Calculated properties

| Compound | Symmetry | System | Theory | Remark | Result |
|---|---|---|---|---|---|
| N vacancy with added H near the interface of Si3N4 on the polar faces of Al0.25Ga0.75N | - | 1.2 Å into a-Si3N4 from interface 1, where Si3N4 meets the metal-polar (0001) face of Al0.25Ga0.75N | HISS | one site in one model; a metastable level in HSE06; the same calculation in HSE06 missed its lab check | (+1/0) charge transition level above the VBM of Al0.25Ga0.75N 2.54 eV |
| gaseous Co(acac)(CO)⁻ | - | anion of: (acetylacetonato)(carbonyl)cobalt | ωB97M-V//ωB97X-D3(BJ) | spin-contaminated | lowest-energy spin multiplicity 2 |
| S_O near the a-HfO2/monolayer WS2 interface | - | d = 0.7 Å from interface 1 into a-HfO2, local coordination 2 × Hf | TASK | one site in one model; a metastable level in HSE06; the same calculation in HSE06 missed its lab check | thermodynamic charge transition level ε(+1/0) relative to the valence band maximum of monolayer WS2 0.39 eV |
| H at the symmetric Σ7 [-111] tilt grain boundary on the (321) plane in bcc W | - | 1 solute atom per 0.94 nm² | RPBE | only its sign in r2SCAN was checked against measurements | ΔW_sep per solute atom (Rice-Wang), as-cleaved solute site, negative for embrittlement -0.60 eV |
| α-AlF3(01-12), five-coordinated site | - | reaction Al* + F* + H2O(g) → Al(OH)* + HF(g) at a top Al atom (originally bonded to 5 F), simulation cell with a 1.92 nm² cross-section parallel to the surface | RPBE//r2SCAN+rVV10 | not checked against measurements | ΔE of ligand uptake 0.17 eV |
| gas-phase ion-pair production with cation rearrangement (e⁻ + YCl2(NiPr2) → YCl2⁻ + NiPr2⁺ + e⁻) | - | - | B2GP-PLYP-D3(BJ)//ωB97X-D3(BJ) | not checked against measurements | Eth (thermochemical, 0 K) 7.05 eV |
| α-cristobalite SiO2(101) with 4.9 single silanols per nm² | - | band of the O-H stretch of weakly hydrogen-bonded OH bonded to Ru and Si (one mode per cell) at the reacting site after the step Ru(chd)(CO)3 → Ru(chd)(CO)2* + CO (chd = 1,3-cyclohexadiene), 1.6 nm² cell | rev-vdW-DF2 | such values missed their lab check in r2SCAN+rVV10; the product may have lower forms | vibrational frequency in the harmonic approximation 3510 cm⁻¹ |
| bixbyite indium(III) oxide | Ia-3 | oxygen monovacancy adjacent to a nitrogen-on-oxygen substitution (VO–NO), spin magnetic moments of 1 and 0 μB in charge states +2 and +1, respectively, metastable in charge state +1 | DD-r2SCAN | one charge is never the lowest (negative U); the host also self-traps holes; such values missed their lab check | vertical emission energy for radiative hole capture at charge state +1 0.77 eV; Franck-Condon photoionization energy for hole release from charge +2 2.90 eV |
| wurtzite zinc(II) oxide | P63mc | rhodium-on-zinc substitution (RhZn), charge 0, spin 3/2, about C3v symmetry, nucleus: Zn with 4 O at 1.96 to 1.98 Å, 3.24 Å from the atom with the most spin, mean of 3 alike | HSE06 | the isotropic part lacks core polarization | isotropic hyperfine coupling constant of ⁶⁷Zn -1.02 MHz; b(⁶⁷Zn) (hyperfine convention A∥ = a + 2b) -0.13 MHz |
| rutile stannic oxide | P42/mnm | gold-on-tin substitution (AuSn), lowest-energy configuration for each charge state | HSE06 | the spin is unsure; the supercell may bias an open shell's anisotropy; a doubtful electronic state; not checked against measurements | (0/-1) charge transition level above the VBM at -1.5% hydrostatic volume change 2.684 eV; (0/-1) charge transition level above the VBM at +1.5% hydrostatic volume change 2.459 eV; CTL (0/-1) referenced to the valence band edge, -2% in-plane biaxial strain on (001) 2.836 eV; (0/-1) charge transition level above the VBM at -1% strain under uniaxial stress along [100] 2.597 eV; (0/-1) charge transition level above the VBM at +1% strain under uniaxial stress along [100] 2.544 eV |
| a-InGaZnO (In:Ga:Zn = 2:1:3) | - | O atom (bonded to 1 Ga and 3 Zn; 3.45 Å from the defect) at interstitial H (charge -1; as a hydroxyl; nearest metals Zn at 2.5 Å, Ga at 2.7 Å, Zn at 2.7 Å, In at 2.9 Å and In at 2.9 Å) | r2SCAN | such values missed their lab check; a learned potential made the glass; it may ionize in a larger cell; metals trap two of the electrons, and in HSE06 such forms are almost never as stable as charge +1; includes a lasting rearrangement of the glass | ¹⁷O NMR quadrupolar coupling parameter C_Q -2.66 MHz; ηQ 0.45 |
| P replacing one Si atom near the interface of the HfO2/Si(001) stack after H addition | - | at a depth of 8.5 Å in Si, measured from interface 1 between its upper (001) face and HfO2 | HSE06 | one site in one model; the passivant doesn't stay bonded at the defect; not checked against measurements | passivation reaction energy referenced to molecular H2 (EF at Si mid-gap, negative = exothermic) 1.19 eV |
| InGaZnO4 (R3m) with W on 4% of the In sites (4.9×10²⁰ cm⁻³) | - | crystal with Ga and Zn in separate layers, periodic array of neutral dopants, at the undoped r2SCAN lattice, site symmetry 3m, no spin-orbit coupling | TASK on r2SCAN geometries | not checked against measurements; dopant states pin the Fermi level, so the carrier count is an estimate | band velocity relative to the undoped band's (corrected for the array's band folding, conduction band, at the level that 0.5 electrons per dopant would reach) 0.97; spectral weight kept by the unfolded band (conduction band, at the level that 0.5 electrons per dopant would reach) 94 %; share of the band on W (conduction band, at the level that 0.5 electrons per dopant would reach) 4.2 %; share of the band on the replaced atom before doping (conduction band, at the level that 0.5 electrons per dopant would reach) 1.1 % |
| monoclinic hafnia | P21/c | copper at an interstitial site adjacent to a tin-on-hafnium substitution (Cu_i–Sn_Hf), charge +2, spin 1/2, about C1 symmetry, nucleus: Cu with 4 O at 1.90 to 1.93 Å, 1 Sn at 2.53 Å and 1 Hf at 2.56 Å, part of the defect and with the most spin | PBEsol on HSE06 geometries | transition-metal guests' couplings missed their lab check; the orbital term is left out, and may be large | axial hyperfine parameter b of copper-63 (A∥ = a_iso + 2b) -206 MHz |
| amorphous Ta2O5 with an areal OH density of 4.7 groups/nm² | - | reaction O-H* + O-AlCl2* → (O)2AlCl* + HCl (later ligand exchange; following O-H* + AlCl3 → O-AlCl2* + HCl; the grafted Al is bonded to one O and two OH of the surface), cell cross-section 1.27 nm² parallel to the surface | HSE06-D3(BJ)//r2SCAN+rVV10 | r2SCAN+rVV10 missed its lab check on barriers; one patch of a glass that a learned potential made | activation energy Ea 1.14 eV; Eb,rev referenced to the adsorbed products 0.01 eV; overall energy barrier including desorption (largest rise from any state to a later one) 1.47 eV |
| reaction Ru(C6H6)(tmm)* → Ru(CH2C(CH)CH2)(C6H6)* + H* on Ru(0001) precovered with 10.1 H per nm² | - | 1.59 nm² cell, tmm: trimethylenemethane | r2SCAN+rVV10//rev-vdW-DF2 | the same calculation in rev-vdW-DF2 missed its lab check on clean surfaces' barriers; the search may have missed a lower arrangement of the layer | activation barrier relative to the adsorbed reactant 0.70 eV; change in transition-state energy from the clean surface, with both energies relative to the gas 0.27 eV |
| excess nitrogen atom in a-W4N | - | average over simulation cells, zero-point energy not included | r2SCAN | not checked against measurements; the glass itself settled at a site, which makes this unsure; a learned potential made the glass | absorption energy per atom at the most stable site relative to N2 gas -1.35 eV |
| HBr* → Br* + H* elementary step on the (112) facet of tetragonal MoSi2 (Si termination, 6.5 Br/nm² precoverage) | - | 1.24 nm² of surface per periodic cell | harmonic transition-state theory on RPBE//rev-vdW-DF2 | the surface itself rearranges; the layer has a lower arrangement that the search missed | log10 of the forward rate constant in s⁻¹ at 200 °C 2.1; log10 of the forward rate constant in s⁻¹ at 300 °C 3.8; log10 of the forward rate constant in s⁻¹ at 400 °C 5.1 |
| interstitial fluorine near the interface between amorphous Al2O3 and the underlying amorphous InGaZn4O7 | - | host a-Al2O3, depth from interface 1: 3.7 Å, bonded neighbors: 1 Al at q = +1, 2 Al at q = -1 | r2SCAN | one site in one model; shallow levels aren't counted | Fermi-level-independent charge state in the band gap of amorphous InGaZn4O7 -1 e |
| interstitial boron near the interface between amorphous HfO2 and the underlying amorphous InGaZn4O7 | - | 1.3 Å into the amorphous InGaZn4O7 from interface 2, bonded to 4 O at charge +3 | TASK | one site in one model; shallow levels aren't counted; includes a wider rearrangement of the stack | Fermi-level-independent charge state in the band gap of amorphous InGaZn4O7 3 e |
| reaction Al(N(CH3)3)* → Al* + N(CH3)3* on Al-terminated D023-ZrAl3(110) | - | - | optB88-vdW//rev-vdW-DF2 | the same calculation in rev-vdW-DF2 missed its lab check | activation barrier relative to the adsorbed reactant 0.36 eV |
| dinickel silicide (Ni2Si) | Pnma | aluminum-on-silicon substitution (AlSi), chemical potentials bounded by the elemental phases or spontaneous vacancy formation, competing compounds not considered | optB86b-vdW on r2SCAN geometries | not checked against measurements | solution energy of Al under Ni-rich conditions, relative to bulk Al -1.68 eV; solution energy of Al under Si-rich conditions, relative to bulk Al -0.07 eV |
| Ru replacing Al at the Σ7 (321) symmetric tilt boundary about [-111] in CsCl-type NiAl | - | 1 solute atom per 0.92 nm² | RPBE | not checked against measurements | ΔW_sep per solute atom (Rice-Wang), solute at the most stable site of either fracture surface, negative for embrittlement 0.29 eV |
| Cu impurity at the Sigma 3 (111) symmetric tilt boundary about [1-10] in bcc Ta | - | 1 solute atom per 0.76 nm² | PBEsol | the same calculation in r2SCAN missed its lab check | lowest segregation energy, referenced to a substitutional site in bulk Ta (negative values favour segregation) -1.26 eV |
| H2O* → OH* + H* on Al/Cu-terminated θ-CuAl2(101) | - | - | harmonic transition-state theory on r2SCAN+rVV10//rev-vdW-DF2 | the same calculation in rev-vdW-DF2 missed its lab check on barriers | log10 of the forward rate constant in s⁻¹ at 200 °C 9.0; log10 of the forward rate constant in s⁻¹ at 300 °C 9.7; log10 of the forward rate constant in s⁻¹ at 400 °C 10.1; log10(k_rev/s⁻¹) at 300 °C, per site at unit coverages -0.6; log10 of the reaction probability per incident gas molecule at 300 °C -0.5 |
| aqueous reaction in which the ClO⁻ anion oxidizes the germanium–silicon bond of the SiGe model cluster GeH3-SiH3 | - | 3 extra explicit waters, c(etchant) = 1 mol/L, oxidation in one step | LC-ωPBE-D3(BJ)/SMD//B3LYP-D4 | this method missed its lab check; only the oxidant's O transfer was searched, and its Cl transfer may be much faster; ωB97M-V's barriers for Ge and SiGe are far above those from measured etch rates | activation free energy at 25 °C (largest rise from the reactants or any earlier minimum) 84.2 kJ mol⁻¹; log₁₀(k_TST/s⁻¹) per bond (25 °C, [etchant] = 1 M) -2.0 |
| bare rutile TiO2(110) | - | surface Ti atom (bonded to 5 O, and to S of the adsorbate; 1.0 Å below the adsorbate-free surface's top heavy atom) beside the adsorbed product of the step H2S → SH* + H* (H2S dissociates at a bond to H), coverage 0.87 per nm² | r2SCAN ΔSCF on r2SCAN+rVV10 geometries | its lab check passed, but had no case like this; its calibration, in a metal, may not carry over; the product may have lower forms; less sure for a transition metal in a compound | binding energy Eb of the titanium 2p3/2 level with respect to the vacuum level of the surface without adsorbates (calibrated to one measured line) 463.64 eV |
| bare Pt(111) | - | ordered monolayer of the thiol C12H23F3S (R-SH → RS* + ½ H2, R = 12,12,12-trifluorododecyl), 4.28 molecules per nm², 2 per cell | rev-vdW-DF2 | this kind of calculation missed its lab check | monolayer thickness (top atom of the uncoated surface to top atom of the molecules, excluding H) 14.6 Å |
| CH2CHCCH/C54-TiSi2(131) (Si/Ti-terminated, axis convention a < b < c) | - | - | optB88-vdW//rev-vdW-DF2 | the same calculation in rev-vdW-DF2 missed its lab check | surface binding energy of the adsorbate, Eb (negative if bound) -3.43 eV; E_f (vs. CH4(g), H2(g)) 3.37 eV |
| NO* on CO-precovered Ir(111), 7.8 CO nm⁻² | - | 1.03 nm² of surface per periodic cell | RPBE//rev-vdW-DF2 | the same calculation in rev-vdW-DF2 missed its lab check on clean surfaces | surface binding energy of the adsorbate, Eb (negative if bound) -0.88 eV; weakening of adsorption relative to the clean surface (positive if weaker) 0.67 eV |
| gas-phase dissociative ionization e⁻ + V(NtBu)F3 → V(NtBu)F2⁺ + F + 2 e⁻ | - | - | r2SCAN-D4//ωB97X-D3(BJ) | not checked against measurements | Eth (thermochemical, 0 K) 13.76 eV |
| cubic scandia | Ia-3 | beryllium at an interstitial site (Be_i), ground-state configuration along the migration path | HSE06 | not checked against measurements | lowest principal value of the elastic dipole tensor for q = +2, EF = E_VBM (positive = expansive) 8.2 eV; middle eigenvalue of the elastic dipole tensor, charge state +2, EF at the valence band maximum (positive for lattice expansion) 8.6 eV; largest elastic dipole eigenvalue at charge +2, Fermi energy at the valence-band maximum (positive if the lattice expands) 12.0 eV |